PBE+D3(BJ) gives Cl$_{6}$PbSi [P312] (under +0.75% shear between [11$\bar{2}$0] and [0001]) an average nearest-neighbor distance of 2.319 Å, a shortest Pb–neighbor distance in the first coordination shell of 2.884 Å and a longest Pb bond length in the first coordination shell of 2.886 Å.
GGA-PBE gives zinc selenide (ZnSe) [F$\bar{4}$3m] (same cell size and shape as ZnS) an average nearest-neighbor distance of 2.359 Å and an avg. NN distance at the Se site (4 neighbors) of 2.359 Å.
GGA-PBE gives GeRu$_{8}$Si$_{7}$ [R3] (same cell size and shape as Co$_{8}$GeSi$_{7}$) an average nearest-neighbor distance of 2.308 Å and an avg. NN distance at the Ru site (13 neighbors) of 2.550 Å.
GGA-PBEsol gives Al$_{2}$Ge$_{2}$Ni$_{7}$ [P$\bar{6}$m2] (biaxially strained by -2.25% in the (0001) plane, cell otherwise fixed) an average nearest-neighbor distance of 2.321 Å, a shortest Ni–neighbor distance in the first coordination shell of 2.221 Å and a longest Ni bond length in the first coordination shell of 2.621 Å.
GGA-PBEsol gives Ru3Co3Ni [R3m] (+3% uniaxial strain along [0001], other dimensions held) an average nearest-neighbor distance of 2.532 Å, a shortest Co–neighbor distance in the first coordination shell of 2.471 Å and a longest Co bond length in the first coordination shell of 2.633 Å.
GGA-PBEsol gives AgLi$_{5}$O$_{2}$S [P4/mmm] (+1.5% [100] uniaxial strain, lateral dimensions fixed) an average nearest-neighbor distance of 2.019 Å, a shortest Li–neighbor distance in the first coordination shell of 1.919 Å and a longest Li bond length in the first coordination shell of 2.033 Å.
GGA-PBE predicts that Ge$_{2}$NbSc [Pmn2$_{1}$] (same cell size and shape as ScNbSi$_{2}$) has an average nearest-neighbor distance of 2.574 Å and an avg. NN distance at the Ge site (9 neighbors) of 2.683 Å.
GGA-PBE predicts that Hf$_{3}$O$_{8}$Sn [C2/m] (same cell size and shape as SnGe$_{3}$O$_{8}$) has an average nearest-neighbor distance of 1.993 Å and an avg. NN distance at the Hf site (6 neighbors) of 2.002 Å.
GGA-PBEsol gives CsCl-type MnPd (biaxially strained by +3% in the (110) plane, cell otherwise fixed) an average nearest-neighbor distance of 2.668 Å, a shortest Pd–neighbor distance in the first coordination shell of 2.668 Å and a longest Pd bond length in the first coordination shell of 2.720 Å.
GGA-PBE predicts that Sc2In2AlGaN6 [Pm, No. 6] (+1% biaxial strain in the (010) plane, other dimensions held) has an average nearest-neighbor distance of 2.193 Å, a shortest Sc–neighbor distance in the first coordination shell of 2.194 Å and a longest Sc bond length in the first coordination shell of 2.393 Å.
GGA-PBEsol predicts that Y2TaNbO8 [C2] (+2% biaxial strain in the (001) plane, other dimensions held) has an average nearest-neighbor distance of 1.966 Å, a shortest Y–neighbor distance in the first coordination shell of 2.317 Å and a longest Y bond length in the first coordination shell of 2.473 Å.
GGA-PBEsol gives FeMn$_{3}$Si$_{4}$ [R3] (under +1.5% shear between [1$\bar{1}$00] and [11$\bar{2}$0]) an average nearest-neighbor distance of 2.258 Å, a shortest Si–neighbor distance in the first coordination shell of 2.244 Å and a longest Si bond length in the first coordination shell of 2.788 Å.